Formula  Space group  Case  Functional  Remark  Surface energy σ [J/m2]
Nb<sub>4</sub>Ni<sub>5</sub>Sn<sub>5</sub>  I-4, no. 82  (312) facet, no spin  DFT-r2SCAN  may be polar  1.97
alpha-manganese arsenide  P6<sub>3</sub>/mmc, no. 194  (20-23) facet  DFT-r2SCAN  -  0.87
CuGaMg<sub>2</sub>S<sub>4</sub>  I-42m, no. 121  (110) facet  DFT-r2SCAN  -  0.61
crednerite CuMnO<sub>2</sub>  -  (100) facet  r2SCAN+rVV10  -  0.59